{"formula": "AcTh2PS4", "sg": "Pna2_1, no. 33", "xc": "r2SCAN+rVV10", "remark": "the crystal is unstable", "energy to give off solid S [eV per S atom]": 1.30}
{"formula": "Tl2Sn2S5", "sg": "C2/c, no. 15", "xc": "r2SCAN+rVV10", "remark": "the crystal is unstable", "energy to give off solid S [eV per S atom]": 0.34}